Zr<sub>2</sub>FeP (zirconium iron phosphide) [Amm2] by r2SCAN -> mean atomic volume 17 Å3/atom
Sr<sub>3</sub>YbIrO<sub>6</sub> (strontium ytterbium iridium oxide) [R-3c] by HSE06 -> computed band gap E<sub>g</sub> 2.9 eV